DFT results

Q: What does r²SCAN+rVV10 give for a free-standing (011) film of 8 cation layers cut from polar orthorhombic (Pca21) ZrO2 (polar axis c, with 1 HF taken up on each face per 38 Å² cell) (remark: not checked against measurements; it may have no barrier to the lower form; only metastable)?
A: The effective coordination number in cation layer 7 (counted from the polarization's positive face) is 6.3 and the effective coordination number in cation layer 8 (counted from the polarization's positive face) is 5.7.

Task: estimate the r²SCAN+rVV10 result for an antipolar o-Hf0.5Zr0.5O2 (010) film (Pbca, freestanding, 8 cation layers thick) (indices defined for lattice constants 10.0, 5.2, 5.1 Å, hafnium and zirconium occupying alternate planes, nothing adsorbed) (remark: not checked against measurements).
Answer: effective coordination number in cation layer 7 (counted from the face with the higher vacuum level) 6.8 and effective coordination number in cation layer 8 (counted from the face with the higher vacuum level) 5.0

Q: What does r²SCAN+rVV10 give for an unsupported 7-cation-layer HfO2 (112) slab cleaved from the tetragonal P42/nmc phase (pristine surface, indexed using lattice parameters 3.6, 3.6 and 5.2 Å) (remark: not checked against measurements; the film left that phase as it relaxed, and what it became depends on the search)?
A: The effective coordination number in cation layer 7 (counted from the face with the higher vacuum level) is 5.2.